Computed values

## LiLaNi intermetallic in Pnma
DFT (r2SCAN) results
rigidity modulus: 15 GPa
Young's modulus: 39 GPa

## Zr4TaAl3 intermetallic in I4/mcm
DFT (r2SCAN) results
B0: 117 GPa

## phospham in P212121
DFT (r2SCAN) results
E_f: -0.48 eV per atom

## yttrium iron cobalt boride (YFeCo3B) in P6/mmm
DFT (r2SCAN) results
crystal density: 7.31 g/cc
decomposition energy ΔEd (compound minus competing phases): 74 meV atom⁻¹
cohesive energy: 5.11 eV per atom
DOS at EF: 0.69 per eV per atom

## CuGaSeS in I212121
r2SCAN's harmonic phonons, and in part a learned potential's expansion of a structure that it relaxed and DFT didn't results
zero-point renormalization of the band gap (r2SCAN phonons): -70 meV
band gap renormalization at 300 K relative to the static lattice (r2SCAN phonons): -110 meV
temperature derivative of the energy gap at T ≈ 300 K, with r²SCAN phonons: -0.249 meV/K

## niobium arsenide in I41md, (110) facet
DFT (r2SCAN) results
work function: 3.97 eV

## ZrS3 in P21/m
a photovoltaic cell's simulation (drift-diffusion, with HSE06's gap and AMSET on r2SCAN's bands) results
photovoltaic efficiency η in sunlight: 8.5 %
J–V curve fill factor under solar irradiation: 79 %
short-circuit responsivity under the solar spectrum: 95 mA/W
open-circuit voltage under solar illumination: 1.15 V

## nickel nitride in Pm-3m
DFT (r2SCAN) results
B0: 180 GPa

## Ce3Rh2Ga2 intermetallic in Pbcm
DFT (r2SCAN) results
net spin moment: 0.00 μ_B/atom

## platinum tin phosphide (Pt5SnP) in P4/mmm
DFT (r2SCAN) results
B0: 220 GPa

## MnCoAl2 intermetallic in I4/mmm, (101) facet
DFT (r2SCAN) results
work function: 3.84 eV

## hafnium zirconium oxide (Hf2ZrO) in Cc
DFT (r2SCAN) results
rigidity modulus: 77 GPa
Young's modulus: 198 GPa